GGA-PBEsol run on Ni5Pd2Cu (P4/mmm) finished: volume per atom = 11.6 A^3/atom
r2SCAN meta-GGA run on GdScUO6 (Pmmn) finished: volume per atom = 12.0 A^3/atom
r2SCAN meta-GGA run on InMoN2 (P6_3/mmc) finished: volume per atom = 12.9 A^3/atom
r2SCAN+rVV10 run on Ag2Ta2Se5 (P2_1/c) finished: volume per atom = 22.8 A^3/atom
r2SCAN+rVV10 run on Y4O5 (C2/m) finished: volume per atom = 15.2 A^3/atom
r2SCAN meta-GGA run on Cr5C2Se (Cmmm) finished: volume per atom = 13.0 A^3/atom
r2SCAN+rVV10 run on CuMgGe3N5 (P21/c) finished: volume per atom = 11.9 A^3/atom
r2SCAN+rVV10 run on ScC6N9 (R32), no spin finished: volume per atom = 21.3 A^3/atom